DFT results

Compound	System	Theory	Smallest Ta-Cu spacing around the Ta solute [Å]	Atoms-in-molecules (AIM) charge of the Ta solute atom [e]	Voronoi atomic volume of segregated Ta [Å^3]
Ta at the Σ13 (510)[001] symmetric tilt grain boundary in fcc Cu	most stable site, one solute atom per 0.98 nm²	r2SCAN meta-GGA	2.66	1.26	15.1